First-principles data

formula; case; method; remark; result
SiBr2Cl2(ads) → SiBrCl2(ads) + Br(ads) on Si-terminated Mo5Si3(110); -; harmonic transition-state theory on r²SCAN+rVV10//rev-vdW-DF2; "the same calculation in rev-vdW-DF2 missed its lab check on barriers; DFT didn't follow the whole path"; "log10 of the forward rate constant in s⁻¹ at 200 °C 7.6; log10 of the forward rate constant in s⁻¹ at 300 °C 8.5; log10 of the forward rate constant in s⁻¹ at 400 °C 9.2; common logarithm of the rate constant of the back reaction in s⁻¹ per site, at 300 °C and unit coverages -6.8; log10 of the probability of reaction per surface impingement from the gas at 300 °C -4.4"
clean (100)-oriented TiN surface; "F atom (bonded to Ti of the surface; one of 4 alike) of reacted SF6 (split into F2S (with no bond to the surface) and 4 × F (on Ti)), coverage 0.86 × 10¹⁴ cm⁻²"; r²SCAN ΔSCF on r²SCAN+rVV10 geometries; "not checked against measurements; other products may be lower"; "ΔBE(F 1s) vs. F bonded to S in SF6(g) (adsorbate-free surface work function Φ added) -8.43 eV; F 1s CLS in the initial-state approximation, relative to F bonded to S in gas-phase SF6, after addition of the adsorbate-free slab's work function -4.63 eV; F 1s BE shift due to final-state effects, referenced to F bound to S in SF6 vapor (WF of the adsorbate-free surface added to the BE) -3.80 eV"